{"compound": "Ba₃CaAg₄Se₂Te₂F₄", "space_group": "I4mm, no. 107", "system": "+2.4% biaxial strain in the (001) plane", "method": "HSE", "lattice parameter along the a axis [angstrom]": 6.352, "lattice constant c [angstrom]": 18.52, "crystallographic density Dx [g/cm^3]": 6.101, "⟨dNN⟩ [angstrom]": 2.640, "minimum first-shell distance around Ag [angstrom]": 2.778, "perpendicular strain ε⊥ along the (001) normal [%]": -3.272}
{"compound": "AuAg₆", "space_group": "R3̄m, no. 166", "system": "at 10 GPa", "method": "r²SCAN", "lattice parameter along the a axis [angstrom]": 4.510, "lattice constant c [angstrom]": 19.31, "crystallographic density Dx [g/cm^3]": 12.36, "⟨dNN⟩ [angstrom]": 2.750, "minimum first-shell distance around Ag [angstrom]": 2.748, "longest Ag bond length in the first coordination shell [angstrom]": 2.773}
{"compound": "Mg₃Y₄Sn", "space_group": "R3̄m, no. 166", "method": "r²SCAN", "lattice parameter along the a axis [angstrom]": 5.336, "lattice constant c [angstrom]": 26.16, "crystallographic density Dx [g/cm^3]": 4.227, "⟨dNN⟩ [angstrom]": 3.218, "minimum first-shell distance around Sn [angstrom]": 3.236, "longest Sn bond length in the first coordination shell [angstrom]": 3.262}
{"compound": "MgPbSSe", "space_group": "R3m, no. 160", "system": "-2.4% uniaxial strain along [0001]", "method": "GGA-PBEsol", "lattice parameter along the a axis [angstrom]": 4.017, "lattice constant c [angstrom]": 19.51, "crystallographic density Dx [g/cm^3]": 6.259, "⟨dNN⟩ [angstrom]": 2.755, "minimum first-shell distance around Pb [angstrom]": 2.957, "longest Pb bond length in the first coordination shell [angstrom]": 2.990}
{"compound": "R-Nb₂O₅", "system": "+1.5% biaxial strain in the (100) plane", "experiment": "unstrained Nb2O5 (phase not stated): density 4.47 g/cm³ (theoretical (fully dense))", "method": "HSE", "lattice parameter along the a axis [angstrom]": 12.67, "lattice constant b [angstrom]": 3.875, "lattice constant c [angstrom]": 4.037, "crystallographic density Dx [g/cm^3]": 4.454, "⟨dNN⟩ [angstrom]": 1.843, "minimum first-shell distance around O [angstrom]": 1.747}
{"compound": "Fe₃Pt₂Ni₅", "space_group": "P4/mmm, no. 123", "method": "GGA-PBEsol", "lattice parameter along the a axis [angstrom]": 2.578, "lattice constant c [angstrom]": 17.65, "crystallographic density Dx [g/cm^3]": 12.04, "⟨dNN⟩ [angstrom]": 2.495}
{"compound": "tetragonal BiFeO₃", "system": "-1.2% uniaxial strain along [110]", "experiment": "unstrained BiFeO3 (R3c): density 8.4 g/cm³", "method": "r2SCAN+rVV10", "lattice parameter along the a axis [angstrom]": 3.693, "lattice constant c [angstrom]": 4.728, "crystallographic density Dx [g/cm^3]": 8.056, "⟨dNN⟩ [angstrom]": 1.982, "minimum first-shell distance around Fe [angstrom]": 1.836, "longest Fe bond length in the first coordination shell [angstrom]": 1.966}
{"compound": "In₃GaAl₃P₇", "space_group": "R3m, no. 160", "system": "-1% biaxial strain in the (0001) plane", "method": "HSE", "lattice parameter along the a axis [angstrom]": 3.954, "lattice constant c [angstrom]": 69.03, "crystallographic density Dx [g/cm^3]": 3.794, "⟨dNN⟩ [angstrom]": 2.402, "minimum first-shell distance around P [angstrom]": 2.354, "longest P bond length in the first coordination shell [angstrom]": 2.551}